Simulation summary

Task: estimate the GGA-PBEsol result for WLiKO₄ [I4̄, no. 82].
Answer: effective mass of electrons 0.80 m_0

Q: What does HSE give for VLiSe₂ [R3m, no. 160] (+1.5% (0001) biaxial strain, out-of-plane dimension fixed)?
A: The effective mass of electrons is 0.57 m_0.

Task: estimate the rVV10 result for C12H4Cl4S4 [P21/c] (at 3 GPa) (remark: doubtful).
Answer: effective mass of electrons 8.77 m_0

Q: What does r²SCAN give for SrO₂ [C2/c, no. 15] (shear strain of +1.5% between the [010] and [001] directions) (remark: doubtful: the differences between the cells may be largely numerical noise or rounding)?
A: The effective mass of electrons is 1.05 m_0.